DFT-HSE06 predicts that Lu substituting for La (site 3 of 3) in La4Cu4O4SSe3 (space group P4mm) (1 in 8) has a calculated largest spacing between adjacent energy levels near the Fermi level of 2.727 eV and a calculated HOMO-LUMO gap of 2.727 eV.